CaSr2Cs3F9 (P-3m1, trigonal)
functional: hybrid DFT (HSE06)
computed smallest valence-to-conduction band separation at the same k-point: 8.70 eV
computed band gap in the presence of spin-orbit coupling: 8.65 eV

IrBaAs (P2_13, cubic)
functional: r2SCAN+rVV10
EFG V_zz (Ba): -4.72 ×10²¹ V/m²
EFG asymmetry (Ba): 0.00
absolute value of the nuclear quadrupole coupling constant of barium: 26.9 MHz
highest Ba NQR frequency: 13.5 MHz
EFG V_zz (As): 7.07 ×10²¹ V/m²
EFG asymmetry (As): 0.00

ZnNa2Br4 (Pnma, orthorhombic)
functional: r2SCAN+rVV10
average Bader volume of Na: 9.5 Å³
average Bader volume of Zn: 13.8 Å³
average Bader volume of Br: 41.6 Å³

Na4PdGeO6 (C2)
functional: hybrid DFT (HSE06)
computed E_gap: 3.32 eV